Simulation summary

chlorinated monoclinic HfO2(-111), with 9.2 Cl per nm², reaction Hf(OCH3)3* + Cl* + CH3OH(g) → Hf(OCH3)4* + HCl(g) at a top Hf atom (originally bonded to 4 O and 3 Cl), 1.31 nm² cell by RPBE//r2SCAN+rVV10 (remark: not checked against measurements; a state may be metastable; includes the strain of a crowded layer; may include a rearrangement of the surface) → reaction energy of the ligand's uptake 0.10 eV
ScF3(100) at its fivefold site, reaction Sc* + F* + SiCl4(g) → ScCl* + SiFCl3(g) at a top Sc atom (originally bonded to 5 F), in-plane supercell area: 1.62 nm2 by r2SCAN+rVV10 (remark: not checked against measurements) → reaction energy of the ligand's uptake -0.50 eV
(100) surface of β-ZrF4 with one ZrF4 unit added, reaction ZrCl3* + F* + HCl(g) → ZrCl4* + HF(g) at the added Zr atom (originally bonded to 6 F), in-plane supercell area: 1.54 nm2 by r2SCAN+rVV10 (remark: not checked against measurements; a state may be metastable) → reaction energy of the ligand's uptake 0.53 eV
ZrF4 in the amorphous phase, reaction Zr(acac)* + F* + Sn(acac)2(g) → Zr(acac)2* + SnF(acac)(g) at a top Zr atom (originally bonded to 6 F), in-plane supercell area: 1.39 nm2 by HSE06-D3(BJ)//r2SCAN+rVV10 (remark: not checked against measurements; a state may be metastable; crowded by its periodic images; one site of one small amorphous model) → reaction energy of the ligand's uptake -0.73 eV